First-principles data

* the gas-phase dissociative ionization e⁻ + CHFClBr → CHFBr⁺ + Cl + 2 e⁻: PBE0-D3(BJ)//ωB97X-D3(BJ) thermochemical threshold at 0 K 11.76 eV
* electron-impact cracking of PO2Br gas to POBr⁺ + O + 2e⁻: PBE0-D3(BJ)//ωB97X-D3(BJ) (remark: not checked against measurements) thermochemical threshold at 0 K 15.40 eV
* gas-phase dissociative electron attachment e⁻ + ZnCl(NEtMe) → Zn(NEtMe)⁻ + Cl: ωB97M-V//ωB97X-D3(BJ) (remark: not checked against measurements) thermochemical threshold at 0 K 3.27 eV
* polar dissociation of an isolated NbOBr2 molecule to NbBr2⁺ and O⁻ by electron impact: B2GP-PLYP-D3(BJ)//ωB97X-D3(BJ) (remark: not checked against measurements) thermochemical threshold at 0 K 14.00 eV
* the gas-phase dissociative electron attachment e⁻ + Ta(NEt)H3 → TaH3⁻ + NEt: CCSD(T)//ωB97X-D3(BJ) (remark: not checked against measurements) thermochemical threshold at 0 K 5.88 eV
* process AsClBr2(g) + e⁻ → AsBr2(g) + Cl⁺(g) + 2e⁻: PBE0-D3(BJ)//ωB97X-D3(BJ) (remark: not checked against measurements) thermochemical threshold at 0 K 16.07 eV
* gas-phase dissociative ionization e⁻ + Zr(OEt) → Zr + OEt⁺ (rearranged) + 2 e⁻: B2GP-PLYP-D3(BJ)//ωB97X-D3(BJ) (remark: not checked against measurements; spin-contaminated; an atom's spin-orbit lowering may be too small) thermochemical threshold at 0 K 11.12 eV
* the gas-phase dissociative electron attachment e⁻ + MoClBr → MoBr⁻ + Cl: PBE0-D3(BJ)//ωB97X-D3(BJ) (remark: not checked against measurements) thermochemical threshold at 0 K 2.60 eV
* gas-phase dissociative electron attachment e⁻ + AcOtBu → tBu + OAc⁻, parent molecule: tert-butyl acetate: r2SCAN-D4//ωB97X-D3(BJ) (remark: not checked against measurements) thermochemical threshold at 0 K 0.30 eV
* the gas-phase dissociative electron attachment e⁻ + Si(CF3) → Si⁻ + CF3: ωB97M-V//ωB97X-D3(BJ) (remark: not checked against measurements) thermochemical threshold at 0 K 1.65 eV
* the gas-phase dissociative electron attachment e⁻ + Hf(NMe2)3(OiPr) → Hf(NMe2)3 + OiPr⁻: PBE0-D3(BJ)//ωB97X-D3(BJ) (remark: not checked against measurements) thermochemical threshold at 0 K 3.54 eV
* gas-phase DEA channel Rh(SiH3)(CO) + e⁻ → Rh(CO)⁻ + SiH3: B2GP-PLYP-D3(BJ)//ωB97X-D3(BJ) (remark: not checked against measurements) thermochemical threshold at 0 K 1.48 eV
* electron-impact cracking of CFBr3 gas to CBr3⁺ + F + 2e⁻: r2SCAN-D4//ωB97X-D3(BJ) thermochemical threshold at 0 K 12.10 eV
* gas-phase dissociative electron attachment e⁻ + SbH2(NEtMe) → SbH(NEtMe)⁻ + H: PBE0-D3(BJ)//ωB97X-D3(BJ) (remark: not checked against measurements) thermochemical threshold at 0 K 1.44 eV
* gas-phase dissociative electron attachment e⁻ + BH2(NEt2) → BH2⁻ + NEt2: ωB97M-V//ωB97X-D3(BJ) (remark: not checked against measurements; a ground state's spin is unsure) thermochemical threshold at 0 K 5.36 eV
* reaction TaCl(NH2)(g) + e⁻ → TaCl⁺(g) + NH2(g) + 2e⁻: CCSD(T)//ωB97X-D3(BJ) (remark: not checked against measurements; a ground state's spin is unsure) thermochemical threshold at 0 K 12.11 eV